formula; symmetry; functional; heat of formation [eV/atom]; experiment
Co₄Be₃As; Im-3m, No. 229; DFT-PBEsol; -0.4; -
KLiO; C2/c, No. 15; DFT-HSE06; -1.4; -
GdHS; P-6m2; DFT-PBE; -1.5; -
potassium chromium(III) sulfate; P-3, No. 147; r2SCAN+U; -1.9; KCr(SO4)2 (phase not stated): formation enthalpy = -562 kcal/mol (298 K)
Rh₃Sn; P4/mmm, No. 123; DFT-PBE; -0.3; -
MnPtF₆; R-3, No. 148; r2SCAN+U+rVV10; -2.1; -
(Cl₃)(AsF₆); P2/c, No. 13; r2SCAN+D4; -1.5; -
Eu₂BrClF₂; Pmma, No. 51; DFT-r2SCAN; -3.4; -
PbSnF₈; Cmmm, No. 65; optB86b-vdW; -2.2; -
Ca5Ir9Si4; R-3m; DFT-r2SCAN; -0.8; -
FeNi₅; R32, No. 155; DFT-r2SCAN; 0.0; -
CaCr2S4; Fd-3m; DFT-r2SCAN; -1.3; -
thallium(I) bromide; I4₁/a, No. 88; r2SCAN+rVV10; -0.9; TlBr (CsCl type, Pm-3m): formation enthalpy = -173 kJ/mol
GaI₂Br; C2/m, No. 12; optB86b-vdW; -0.5; -
NiCrReO₆; P-42₁m, No. 113; r2SCAN+U; -1.8; -
Cs2PdI5; P4/mmm; r2SCAN+rVV10; -1.0; -